First-principles data

compound  space group  system  theory  result
PbZnSe₂  P6₃mc  Ga replacing Pb, 1 out of 8  DFT (LDA)  total magnetic moment per cell 1 μ_B; max. atomic spin moment ms 0.404 μ_B
LuCuSi  P6₃/mmc  La replacing Lu, 1 out of 8  PET-MAD-S 1.6 (machine-learned potential)  energy of substitution 0.38 eV